Simulation summary

We ran r²SCAN on one additional H atom incorporated in an amorphous Ir₄₅Ta₅₅ matrix (in one cell, at the highest saddle of the easiest endless path, with nearby atoms Ir 1.70, Ta 1.86, Ta 1.86 Å away) (remark: a learned potential made the glass) and found that its imaginary vibrational frequency of H in the fixed host (lowest of three modes) is 640 cm⁻¹, its frequency of the second-lowest of the three hydrogen vibrational modes with the host held fixed is 1681 cm-1 and its highest of the three normal-mode frequencies of hydrogen in a rigid host is 1745 cm-1.
We ran r²SCAN on one additional H atom incorporated in an amorphous WN matrix (in one cell, at the highest saddle of the easiest endless path, with nearby atoms W 1.76, W 1.79, W 1.84, N 2.00 Å away) (remark: a learned potential made the glass) and found that its imaginary vibrational frequency of H in the fixed host (lowest of three modes) is 692 cm⁻¹, its frequency of the second-lowest of the three hydrogen vibrational modes with the host held fixed is 1581 cm-1 and its highest of the three normal-mode frequencies of hydrogen in a rigid host is 1994 cm-1.
We ran r²SCAN on one additional H atom incorporated in an amorphous Ti₃₅Si₂₂N₄₃ matrix (in one cell, at the highest saddle of the easiest endless path, with nearby atoms Si 1.89, Ti 2.20, Ti 2.37, Ti 2.49, Ti 2.78 Å away) (remark: a learned potential made the glass) and found that its imaginary vibrational frequency of H in the fixed host (lowest of three modes) is 634 cm⁻¹, its frequency of the second-lowest of the three hydrogen vibrational modes with the host held fixed is 915 cm-1 and its highest of the three normal-mode frequencies of hydrogen in a rigid host is 1039 cm-1.
We ran r²SCAN on one additional H atom incorporated in an amorphous Mo₂C matrix (one simulation box, energy maximum along the lowest-barrier percolating route, surrounded by Mo at 1.74, 1.77 and 1.77 Å) (remark: a learned potential made the glass) and found that its imaginary vibrational frequency of H in the fixed host (lowest of three modes) is 715 cm⁻¹, its frequency of the second-lowest of the three hydrogen vibrational modes with the host held fixed is 1752 cm-1 and its highest of the three normal-mode frequencies of hydrogen in a rigid host is 2014 cm-1.
When one additional H atom incorporated in an amorphous Ta₂N matrix (one simulation box, energy maximum along the lowest-barrier percolating route, surrounded by Ta at 1.82, 1.83 and 1.87 Å) is calculated with r²SCAN (remark: a learned potential made the glass), the imaginary vibrational frequency of H in the fixed host (lowest of three modes) is 652 cm⁻¹, the frequency of the second-lowest of the three hydrogen vibrational modes with the host held fixed is 1754 cm-1 and the highest of the three normal-mode frequencies of hydrogen in a rigid host is 1807 cm-1.
We ran r²SCAN on one additional H atom incorporated in an amorphous Pd₈₀Si₂₀ matrix (one simulation box, energy maximum along the lowest-barrier percolating route, surrounded by Pd at 1.70, 1.71 and 1.81 Å) (remark: a learned potential made the glass) and found that its imaginary vibrational frequency of H in the fixed host (lowest of three modes) is 560 cm⁻¹, its frequency of the second-lowest of the three hydrogen vibrational modes with the host held fixed is 1209 cm-1 and its highest of the three normal-mode frequencies of hydrogen in a rigid host is 1490 cm-1.